{"compound": "monoclinic K2LiIn3I6 (potassium lithium indium iodide)", "space_group": "C2/m", "method": "r²SCAN+rVV10", "I 5p-band center vs. VBM (occupied states) [eV]": -2.06}
{"compound": "orthorhombic PuBr2Cl2", "space_group": "Cmmm", "method": "r²SCAN+rVV10", "Cl 3p-band center vs. VBM (occupied states) [eV]": -1.78}
{"compound": "orthorhombic Sr2HgUS5 (strontium mercury uranium sulfide)", "space_group": "Cmc21", "method": "r²SCAN+rVV10", "S 3p-band center vs. VBM (occupied states) [eV]": -3.07}
{"compound": "monoclinic Rb2PuI4Br2", "space_group": "C2/m", "method": "r²SCAN+U", "I 5p-band center vs. VBM (occupied states) [eV]": -1.16, "occupation n_4p per Br atom": 5.4, "Br 4p-band center vs. VBM (occupied states) [eV]": -1.78}
{"compound": "monoclinic AgGa5Se8 (silver gallium selenide)", "space_group": "C2", "method": "r²SCAN", "Se 4p-band center vs. VBM (occupied states) [eV]": -2.90}